- Ti$_2$Nb$_3$Ni$_5$ (space group P4/mmm): r2SCAN+rVV10 density of states within about 0.2 eV of the Fermi energy 0.916 states/eV per atom
- Sr2MgPd4Sb3 (space group P-4m2), +1.2% biaxial strain in the (100) plane: r²SCAN density of states within about 0.2 eV of the Fermi energy 0.404 states/eV per atom, direction-averaged in-plane stress σ$_{ip}$ (positive for tension) 1.732 GPa